DFT results

crystal	symmetry	case	functional	work function [eV]
BaPt3Au2(10-10) surface	P6/mmm, No. 191	terminated by Au over 2 Pt	r2SCAN meta-GGA	5.39
Ti8PdZn3	P4/mmm	(100) surface, ending in Ti4PdZn over Ti4Zn2	r2SCAN meta-GGA	3.57
C14 Laves phase TbTc2(10-10) surface	-	terminated by Tb2Tc over 2 Tc	r2SCAN meta-GGA	3.09
PrNi5	P6/mmm	(0001) surface, ending in PrNi2 over 3 Ni	r2SCAN meta-GGA	3.69
Ba7SrPd3(20-1) surface	Cm, No. 8	terminated by 4 Ba over 3 Pd	r2SCAN+rVV10	2.49
PuS (plutonium monosulfide)	R-3m, No. 166	(0001) surface plane, terminated by half a layer of Pu over S	r2SCAN meta-GGA	2.44
Sr2MgZn4Sn3	P-4m2	(112) surface, ending in ZnSn over Sr2MgZn2Sn	r2SCAN meta-GGA	3.83
TmRuB2(101) surface	Pnma, No. 62	terminated by TmRu over Tm	r2SCAN meta-GGA	2.64